Q: What does PBE give for antimony on the tungsten site in MoN2W (#25) (12.5% Sb)?
A: The a is 2.899 Å, the unit-cell edge length b is 2.939 Å, the c lattice constant is 5.004 Å, the average distance from the impurity site to the 6 nearest atoms is 2.406 Å and the change in average atomic volume is 3.487 %.